DFT results

Compound; Theory; Remark; Result
hexagonal Zr5Ge3(0001)/monoclinic As2Te3(001); r²SCAN+rVV10; this method failed a lab check: work of separation; work of separation 2.98 J/m²
P63/mmc Lu(0001) on Ia-3 Gd2O3(110); r²SCAN+rVV10; this method failed a lab check: work of separation; work of separation 1.97 J/m²
Fm-3m Na2Se(110) on P-4m2 HgCdTe2(100) [zincblende (110)]; r²SCAN+rVV10; -; "work of separation 0.77 J/m²; shortest distance across 2.71 Å; interface dipole -1.22 eV"
fcc Al(110)/perovskite YScO3(001); r²SCAN+rVV10; this method failed a lab check: work of separation; work of separation 1.82 J/m²
rhombohedral HgIn(01-12)/tetragonal Ta5Si3(110); r²SCAN+rVV10; -; "work of separation 2.49 J/m²; shortest distance across 2.66 Å; contact potential -0.24 eV"
B27-TiB(001)/chalcopyrite ZnSnSb2(100); r²SCAN+rVV10; this method failed a lab check: work of separation; work of separation 2.36 J/m²
Pn-3m Cu2O(111) on R3m Sb2TeSe2(0001); r²SCAN+rVV10; -; "work of separation 0.70 J/m²; shortest distance across 2.50 Å"
Pm-3m ScAl3(110) on Cmcm ScGe(010); r²SCAN+rVV10; -; "work of separation 2.25 J/m²; shortest distance across 2.56 Å; contact potential 1.27 eV"